DFT results

vdW-DF2 gives Sc₂BiS₄ [C2/m, #12] an electronic DOS in a window of about ±0.2 eV centered on the Fermi energy of 0.297 states/eV per atom.
PBEsol predicts that WN2 [P-6m2] (+2.4% biaxial strain in the (10-10) plane) (remark: without LO-TO splitting) has a highest optical phonon frequency at Γ of 969 1/cm.
LDA gives MgTiIrAl [F4̄3m, #216] (under biaxial strain of +2.4% in the (001) plane, other dimensions fixed) a calculated minimum vertical band gap of 1.153 eV.
LDA (VWN) predicts that ZrSnNi₄ [F4̄3m, #216] (under 2.5 GPa) has an electronic DOS in a window of about ±0.2 eV centered on the Fermi energy of 0.970 states/eV per atom.
PBEsol gives NbPdGa [I4mm, #107] a direction-averaged ρλ of 13.89 10⁻¹⁶ Ω m², a basal-plane ρλ of 11.63 10⁻¹⁶ Ω m², an out-of-plane (c-axis) ρλ product of 22.69 10⁻¹⁶ Ω m², a Poisson's ratio ν_H in the Hill approximation of 0.319, a polycrystalline P-wave velocity of 5.441 km/s and a transverse sound velocity v_t of the polycrystalline aggregate of 2.804 km/s.
HSE06 predicts that FeN2 [Pnnm] (on the lattice of RuN2) has an electronic DOS in a window of about ±0.2 eV centered on the Fermi energy of 0.274 states/eV per atom, a spin polarisation near the Fermi level of 1.42 % and a maximum site-projected spin moment of 3.594 Bohr magnetons.
r2SCAN predicts that InGaZnO₄ [R3m, #160] (under 5 GPa) has an a-axis lattice constant of 3.283 Å, a c of 25.53 Å, a mass per unit volume of 6.564 g/cc, a mean nearest-neighbor separation of 1.963 Å, a shortest O–neighbor distance in the first coordination shell of 1.895 Å and a longest O bond length in the first coordination shell of 2.175 Å. Experiment gives InGaZnO4 (R-3m) a density of 6.1 g/cm³ (single crystal, epitaxial film, X-ray reflectivity).
r2SCAN predicts that Tl₃H₂F [I4/mmm, #139] (remark: doubtful) has a c of 19.52 Å.
N12-SX gives Cu₂HgIn₂Se₃S₂ [Cm, #8] a calculated band gap E_g of 0.69 eV.
WC predicts that CrRu₂Si [R3̄m, #166] has a net spin moment of 0.00 Bohr magnetons per atom.
r2SCAN predicts that YAuTe₂ [R3̄m, #166] has a mass per unit volume of 6.019 g/cc, a mean nearest-neighbor separation of 2.693 Å, an a-axis lattice constant of 4.531 Å and a c of 25.19 Å.
EAM (force field) predicts that Pt₃Pd [I4/mmm, #139] (+1.5% (001) biaxial strain) has a lowest zone-center optical phonon frequency (negative if imaginary) of 102.4 1/cm.